According to DFT (r2SCAN), RhIrP6 in C2/m, #12 has a Fermi-level DOS including spin-orbit effects of 0.011 per eV per atom and an atomization energy per atom with SOC of 4.70 eV per atom. At the DFT (r2SCAN) level, Y6Rh2Bi in Immm, #71 shows a Fermi-level DOS including spin-orbit effects of 0.72 per eV per atom. At the r2SCAN+rVV10 level, Na4Bi3MnSe8 in R-3m, #166 shows a Fermi-level DOS including spin-orbit effects of 0.24 per eV per atom. According to DFT (r2SCAN), ScW2 in Fd-3m, #227 has a Fermi-level DOS including spin-orbit effects of 1.05 per eV per atom and an atomization energy per atom with SOC of 6.30 eV per atom. According to DFT (r2SCAN), ZrTaV4 in F-43m, #216 has a Fermi-level DOS including spin-orbit effects of 1.49 per eV per atom and an atomization energy per atom with SOC of 5.26 eV per atom. At the r2SCAN+rVV10 level, Ba2CuHfS5 in Cmc21, #36 shows a Fermi-level DOS including spin-orbit effects of 0.36 per eV per atom. At the DFT (r2SCAN) level, Pd2TeSe2 in P21/m, #11 shows a Fermi-level DOS including spin-orbit effects of 0.47 per eV per atom. According to DFT (r2SCAN), Hf8C4N in R-3m, #166 has a Fermi-level DOS including spin-orbit effects of 0.42 per eV per atom and an atomization energy per atom with SOC of 7.40 eV per atom.